formula	case	functional	remark	infrared intensity (per cell, field normal to the surface) [km/mol]
amorphous InGaZnO4 with a surface OH density of 6.9 nm⁻²	band of the bend of OH bonded to Ga and In (the higher in wavenumber of 2 such; one mode per cell) at the reacting site after the step O-SiH3* + H2O → O-SiH2(OH)* + H2 (earlier: SiH3(NiPr2) binds at O-H and loses NiPr2 as HNiPr2), 1.2 nm² cell	PBEsol	not checked against measurements; one small patch, and a learned potential made the glass; the product may have lower forms	4.6
α-cristobalite SiO2(101) with 4.9 single silanols per nm²	band of the Hf-Cl stretch of Cl bonded to Hf (one mode per cell) at the reacting site after the step La-O-H* + HfCl4 → La-O-HfCl3* + HCl (earlier: LaCp3 binds at O-H and loses Cp as CpH, then H2O replaces the grafted group's Cp with OH, releasing CpH (twice)), 1.6 nm² cell	r2SCAN+rVV10	not checked against measurements; the product may have lower forms; less sure, as it couples to atoms that were held	0.0